hexagonal GaTe: calculated and measured properties

Lattice constant c: calculated: r²SCAN+D3(BJ) 17 Å; PBE+D3(BJ) 16.66 Å; r²SCAN+rVV10 16.99 Å; rVV10 16.89 Å; rev-vdW-DF2 16.89 Å | measured: 16.71 Å (hexagonal, layered); 16.96 Å (GaS type)
Lattice constant a: calculated: rVV10 4.162 Å; PBE+D3(BJ) 4.073 Å; rev-vdW-DF2 4.104 Å; r²SCAN+D3(BJ) 4.068 Å; r²SCAN+rVV10 4.068 Å | measured: 4.02 Å (hexagonal, layered)